[r2SCAN] ordered TaW0.8Mo0.2 [P4/mmm]: lattice parameter a = 3.224 angstrom, cell length c = 16.12 angstrom
[PBEsol] Au-Ag-In compound Au3Ag6In2 [C2/m]: V/N = 17.5 A^3/atom
[PBEsol] 211 MAX phase Nb2AlC: V/N = 14.3 A^3/atom
[PBEsol] PtAuCuIn [I-4m2]: V/N = 15.8 A^3/atom
[PBEsol] HfSnS2Te2 [Cm], neutral Sn vacancy (next to 4 S and 2 Te), 36-atom cell, from the pure elements (remark: doubtful: a reported test of magnetic order or of stability may not show what is said of it): E_f = 1.93 eV
[SevenNet-l3i5 (machine-learned potential)] Ti-Re-Pd-Cu compound Ti3RePd10Cu2 [Pmmm]: V/N = 14.9 A^3/atom
[sX-LDA] ordered Hf0.6Zr0.4S0.8Se1.2 [Cm], nanosheet, 2L: theoretical E_gap = 0.96 eV
[r2SCAN] Bi2Sb2Te3 [R-3m]: ΔEf = -0.09 eV/atom